DFT results

Formula  Symmetry  System  Functional  Result
Nb  Im-3m  Sc migration by the vacancy mechanism, on Nb's site, paired with a vacancy of Nb  DFT (r2SCAN)  QB(Sc, TS) from Bader charge analysis 1.32 e; magnetic moment of Sc at the transition state 0 μ_B; relaxation volume at the saddle point -4.0 Å^3; minimum Sc-Nb distance at the transition state 2.89 angstrom
cubic Sc2O3  -  Zr substitutional on Sc, charge -1, on the Sc site with 6 O at 2.08 to 2.16 Å, atom: Sc with 6 O at 2.06 to 2.36 Å, 3.4 Å from the defect  DFT (r2SCAN)  net Bader charge on Sc in the ground state 1.92 e; defect-induced change in the Bader charge on scandium -0.15 e
Al3Ni2  No. 164  vacancy-assisted Sc migration, on Al's site, paired with a vacancy of Al  DFT (r2SCAN)  QB(Sc, TS) from Bader charge analysis 1.51 e; magnetic moment of Sc at the transition state 0 μ_B; relaxation volume at the saddle point 5.4 Å^3; minimum Sc-Ni distance at the transition state 2.47 angstrom; minimum Sc-Al distance at the transition state 2.82 angstrom